First-principles data

crystal, system, theory, remark, shortest adsorbate–surface Cl–Ru distance [Å], d_max(Cl–Ru_surf) [Å], height above the topmost non-hydrogen atom of the adsorbate-free surface [Å]
Ru(0001) with one hcp-bound O atom per four top-layer Ru atoms (2×2 periodicity), "Cl atom (bonded to 3 Ru of the surface) of reacted SiH2Cl2 (split into ClHSi (on O and Ru), H (on Ru) and Cl (on Ru)), coverage 0.99 per nm²", r2SCAN+rVV10, other products may be lower, 2.45, 2.51, 0.8